With HSE12, we obtain for a neutral Pt-on-Sn antisite in La2Pt3Sn (P63/mmc) (36-atom cell) a density of electronic states g(E) within roughly 0.4 eV on either side of the Fermi level of 0.488 states/eV per atom.